First-principles data

Crystal; Space group; System; Theory; Remark; Defect formation enthalpy ΔHf [eV]
Ta4MoS3Se7; R3m; neutral S vacancy (site 3 of 3), 45-atom cell, from the pure elements; rev-vdW-DF2; doubtful: it includes the strain energy of another functional's geometry; 3.53